With r2SCAN + spin-orbit coupling, we obtain for tetragonal IrCoTi2Li2Ge2 in P-4m2, tetragonal a valence-band spin-splitting energy of 0.00 meV and a CB spin splitting of 37 meV.

With r2SCAN + spin-orbit coupling, we obtain for monoclinic RhLa6Cl11 in C2/m, monoclinic a valence-band spin-splitting energy of 0.00 meV, an α (VB spin splitting) of 0.00 eV Å, a CB spin splitting of 0.00 meV and a k-linear conduction-band spin-splitting coefficient of 0.00 eV Å.

With r2SCAN + spin-orbit coupling, we obtain for orthorhombic Zn2HgS3 in Fdd2, orthorhombic a valence-band spin-splitting energy of 0.00 meV, an α (VB spin splitting) of 0.13 eV Å and a CB spin splitting of 0.00 meV.

With r2SCAN + spin-orbit coupling, we obtain for monoclinic molybdenum(VI) oxide in Pc, monoclinic a valence-band spin-splitting energy of 0.00 meV, a CB spin splitting of 0.00 meV and a k-linear conduction-band spin-splitting coefficient of 0.09 eV Å.

Calculations on C14H17BrCl2N2S in P-1 with r2SCAN + spin-orbit coupling yield a valence-band spin-splitting energy of 0.00 meV, an α (VB spin splitting) of 0.00 eV Å, a CB spin splitting of 0.00 meV and a k-linear conduction-band spin-splitting coefficient of 0.00 eV Å.

With r2SCAN + spin-orbit coupling, we obtain for triclinic C36H24N6O8S4Zn2 in P-1, triclinic a valence-band spin-splitting energy of 0.00 meV, an α (VB spin splitting) of 0.00 eV Å, a CB spin splitting of 0.00 meV and a k-linear conduction-band spin-splitting coefficient of 0.00 eV Å.

Calculations on rhombohedral WMg2CaO6 in R3, rhombohedral with r2SCAN + spin-orbit coupling yield a valence-band spin-splitting energy of 12 meV and a CB spin splitting of 150 meV.

With r2SCAN + spin-orbit coupling, we obtain for monoclinic BeNaRbBr4 in P21/m, monoclinic a valence-band spin-splitting energy of 0.00 meV, an α (VB spin splitting) of 0.00 eV Å, a CB spin splitting of 0.00 meV and a k-linear conduction-band spin-splitting coefficient of 0.00 eV Å.

Calculations on C38H20N4O2 in P-1 with r2SCAN + spin-orbit coupling yield a valence-band spin-splitting energy of 0.00 meV, an α (VB spin splitting) of 0.00 eV Å, a CB spin splitting of 0.00 meV and a k-linear conduction-band spin-splitting coefficient of 0.00 eV Å.

With r2SCAN + spin-orbit coupling, we obtain for CaAtBr in C2/m a valence-band spin-splitting energy of 0.00 meV, an α (VB spin splitting) of 0.00 eV Å, a CB spin splitting of 0.00 meV and a k-linear conduction-band spin-splitting coefficient of 0.00 eV Å.

Calculations on monoclinic silver zinc phosphate in P21, monoclinic with r2SCAN + spin-orbit coupling yield a valence-band spin-splitting energy of 22 meV and a CB spin splitting of 0.00 meV.

With r2SCAN + spin-orbit coupling, we obtain for orthorhombic GaBa3As3 in Cmce, orthorhombic a valence-band spin-splitting energy of 0.00 meV, an α (VB spin splitting) of 0.00 eV Å, a CB spin splitting of 0.00 meV and a k-linear conduction-band spin-splitting coefficient of 0.00 eV Å.

Calculations on orthorhombic ZnSrOSe in P212121, orthorhombic with r2SCAN + spin-orbit coupling yield a valence-band spin-splitting energy of 9 meV, an α (VB spin splitting) of 0.12 eV Å and a CB spin splitting of 0.00 meV.

With r2SCAN + spin-orbit coupling, we obtain for orthorhombic C8H16Br4S4Sn in Cmcm, orthorhombic a valence-band spin-splitting energy of 0.00 meV, an α (VB spin splitting) of 0.00 eV Å, a CB spin splitting of 0.00 meV and a k-linear conduction-band spin-splitting coefficient of 0.00 eV Å.